Simulation summary

[r²SCAN+rVV10 with HSE06 band edges] BaF₂ (110) (Fm3̄m) with a Sc₄C₃ (110) (I4̄3d) overlayer: valence band step from BaF₂ to Sc₄C₃ = 6.99 eV, conduction band step from BaF₂ to Sc₄C₃ = -0.88 eV
[HSE06 with spin–orbit coupling] junction between InAs and GaSb grown on GaAs₀.₁₈₇₅Sb₀.₈₁₂₅(001): conduction band step from InAs to GaSb = 0.971 eV, valence band step from GaSb to InAs = -0.620 eV, calculated energy gap of InAs = 0.310 eV, calculated energy gap of GaSb = 0.662 eV; vs measured: the interface of GaSb with InAs: valence band offset = 0.51 eV (in size, InAs grown on GaSb); the interface of InAs with GaSb: conduction band offset = 0.88 eV (GaSb's edge is the higher, 300 K)
[r²SCAN+rVV10] MnAs (101̄0) (P6₃/mmc)/Co₂B (211) (I4/mcm): work of separation (WoS) = 2.60 J m-2, shortest film–substrate distance = 2.20 Å, CPD = -0.02 eV
[DFT (r2SCAN)] ScNi₂Ga/AlGaN₂ (0001̄) interface: energy per unit interface area = 0.40 J m-2